Computed values

C11H20N2O3 [#1], at 4 GPa / r2SCAN+D4 / calculated E_gap: 5.20 eV
In2Ta3Se6 [#155] / PET-MAD-S 1.6 (machine-learned potential) (remark: without LO-TO splitting) / top zone-centre optical mode: 257 cm^-1